First-principles data

## bare Ge(100) slab with p(2×2) dimer buckling, surface Ge atom (bonded to 3 Ge, and to Si of the adsorbate; 0.4 Å below the adsorbate-free surface's top heavy atom) beside reacted SiH3Cl (split into SiH3 (on Ge) and Cl (on Ge)), at a coverage of 0.78/nm²
r²SCAN ΔSCF on r²SCAN+rVV10 geometries results
remark: its lab check passed, but had no case like this; a 3p hole stands in for the 3d one; other products may be lower
core-level Ge 3d5/2 binding energy (from the vacuum level of the adsorbate-free surface, calibrated to one measured line): 33.83 eV
core-level Ge 3d5/2 binding-energy shift (relative to the substrate's own line): 0.03 eV
initial-state part of the Ge 3d5/2 shift (relative to the substrate's own line): -0.07 eV
final-state (screening) part of the Ge 3d5/2 shift (relative to the substrate's own line): 0.10 eV